Computed values

compound & space group & theory & result \\
\hline
YAt2Br & C2/m & r2SCAN+rVV10 shifted to the HSE06 gap & refractive index at 589 nm at 46° to the c axis 2.16; refractive index for 589 nm light polarised parallel to the b-axis 2.19; index of refraction at 589 nm along a principal axis tilted 27° from a 2.28 \\
Na2Se·5H2O & Cmcm & r2SCAN+rVV10 & electric field gradient (EFG) V_zz at selenium nuclei -3.38 ×10²¹ V/m²; electric field gradient asymmetry η at the selenium nucleus 0.01 \\
Ta3VFe2 & P4/mmm & r2SCAN & maximum spin moment within an atomic sphere 1.48 Bohr magnetons \\
TaVO5 & Pnma & r2SCAN with spin–orbit coupling & energy separation of the spin-split valence bands 0.00 meV; spin-splitting parameter α of the valence band 0.00 eV Å; conduction-band spin splitting 0.00 meV; conduction-band spin-splitting coefficient α 0.00 eV Å \\